KBSe2 in Cm, No. 8, at a pressure of 5 GPa by PBE+D3 => density of states within about 0.2 eV of the Fermi level 0.350 states/eV per atom, mean Fermi velocity 3.870 10⁵ m/s
Cs2AgBiCl6 double perovskite in Fm-3m, -1.2% biaxial strain in the (111) plane by r2SCAN => electron effective mass 0.38 electron masses
β-Nb2N in P-31m by PBEsol => density of states within about 0.2 eV of the Fermi level 0.388 states/eV per atom
Ba2YGaS5 in Cmc2_1, No. 36 by TPSS => theoretical smallest direct gap 1.785 eV
Sr4Mn3F14 in P-62m, No. 189 by PBE+U => formation energy -3.66 eV per atom
ordered ZnTe0.25Se0.75 in R3m, No. 160 by Stillinger-Weber (force field) => shear modulus (Hill average) 31.89 GPa, Young's modulus (Hill average) 83.90 GPa, elastic constant C11 140.7 GPa, elastic constant C12 63.38 GPa, elastic constant C13 45.59 GPa, elastic constant C33 104.2 GPa
HAlO2 in Cmc21, +1.6% biaxial strain in the (010) plane by LDA (remark: doubtful) => hole mass (harmonic mean over directions) 1.092 m_e
Ir2GaBi in P-6m2, No. 187 by PET-OMAD-S (machine-learned potential) => formation energy 0.04 eV per atom
InPS4 in I-4, No. 82 by PBEsol => bulk modulus 27 GPa
La3Co2Ni11Si2 in Cmmm, No. 65 by PBE => formation energy -0.37 eV per atom
LaGdO2S in P3m1, No. 156 by PW91 => magnetic moment 1.40 μB per atom
Zn4RhFeO7 in P63/mmc by PBE+U => magnetic moment 0.37 μB per atom
BaGdSi4 in Immm, No. 71, -1% equibiaxial strain in (010) by PBEsol => volume 21.5 Å³ per atom
Al3P2As in P3m1 by PBEsol => electron effective mass 0.32 electron masses
Hg2SnSe2Te in P3m1, No. 156, at a pressure of 1.5 GPa by PBE => lattice constant a 4.200 Å, density 8.572 g/cm³, mean distance to the nearest neighbour 2.925 Å, mean distance from the Hg site to its 6 nearest neighbours 2.953 Å
Rh5B4 in P6_3/mmc, No. 194, -1.5% [11-20] uniaxial strain by r2SCAN => energy relative to the unstrained cell 1.518 meV/atom, uniaxial stress, positive in tension -3.047 GPa